MeSH adsorbed on bare TiN(100), coverage 0.86 per nm², intact; RPBE; shortest bond length between an S atom of the adsorbate and an Ti atom of the surface: 2.88 Å
SF4 adsorbed on bare C54-TiSi2(001), coverage 0.64 per nm², reacted: split into S (on Si and Ti), 3 × F (on Ti) and F (on Si and Ti), 4 S-F bonds opened; r²SCAN+rVV10 (remark: the thin slab distorts; the surface is metastable, as it has a lower form); shortest bond length between an S atom of the adsorbate and an Ti atom of the surface: 2.50 Å; shortest bond length between an F atom of the adsorbate and an Ti atom of the surface: 1.79 Å; shortest bond length between an S atom of the adsorbate and an Si atom of the surface: 2.23 Å; shortest bond length between an F atom of the adsorbate and an Si atom of the surface: 1.75 Å